Computed values

BaMgF4 (space group Cmcm), electrons
functional: HSE06+SOC
Seebeck coefficient at 600 K (doping 1e+18 per cm³): -495 μV/K
Seebeck coefficient at 600 K (doping 1e+19 per cm³): -300 μV/K
Seebeck coefficient at 600 K (doping 1e+20 per cm³): -125 μV/K

Ag2BaSiTe3S (space group Cm), p-type carriers
functional: HSE06+SOC
highest power factor over relaxation time (300 K): 4.6 ×10¹⁰ W/(m K² s)
highest power factor over relaxation time (600 K): 14 ×10¹⁰ W/(m K² s)
highest power factor over relaxation time (900 K): 23 ×10¹⁰ W/(m K² s)

CuCaN (space group P42/mmc), at 300 kelvin
functional: DFT (r2SCAN)
lattice thermal conductivity (a): 14 W/(m K)
lattice thermal conductivity (b): 14 W/(m K)
lattice thermal conductivity (c): 5.8 W/(m K)

BaAg2Te2 (space group Pnma)
functional: r2SCAN+rVV10 and r2SCAN
electron Frohlich coupling: 0.837
electron polaron binding: 12 meV
electron polaron mass: 0.35 m_e
hole Frohlich coupling: 1.07
hole polaron binding: 16 meV
hole polaron mass: 0.53 m_e

YB4 (yttrium tetraboride) (space group P4/mbm)
functional: DFT (r2SCAN)
mean linear thermal expansion at 300 K: 5.5 ppm/K
mean linear thermal expansion from 300 to 1000 K: 7.6 ppm/K
fully quasi harmonic thermal expansion at 300 K: 5.6 ppm/K
mean Gruneisen parameter at 300 K: 1.25
thermal pressure at 300 K: 2.9 MPa/K
zero point swelling: 1.01 % of volume
observed: linear thermal expansion coefficient = 7.68 10⁻⁶/K (ceramic, 293 to 1273 K, quasi-isotropic mean, pressed and sintered)

RhZrAs (space group F-43m)
functional: DFT (r2SCAN)
elastic constant (C11): 227 GPa
elastic constant (C12): 127 GPa
elastic constant (C44): 74.4 GPa

AuSr2N (space group Cmcm), conduction-band electrons
functional: r2SCAN+SOC
remark: The undoped crystal's own electrons and holes change the coefficient by 10 μV/K or more up to 10²⁰ per cm³ at 300 K, up to 10²⁰ at 600 K and up to 10²⁰ at 900 K, and the second set's often at heavier doping and lower temperature too. Those values hang on the gap, and on giving electrons and holes the same relaxation time. r2SCAN can close a real gap. HSE06 gives these bands a gap of 0.05 eV
Seebeck coefficient at 600 K (doping 1e+18 per cm³): -44 μV/K
Seebeck coefficient at 600 K (doping 1e+19 per cm³): -48 μV/K
Seebeck coefficient at 600 K (doping 1e+20 per cm³): -81 μV/K
Seebeck coefficient at 600 K (doping 1e+21 per cm³): -38 μV/K

SnP3 (tin triphosphide) (space group R-3m)
functional: DFT (r2SCAN)
highest mode slope: -0.2 cm-1/GPa
highest mode Gruneisen parameter: -0.02
least Gruneisen parameter of modes from 50 cm-1: -0.4
bulk modulus: 45 GPa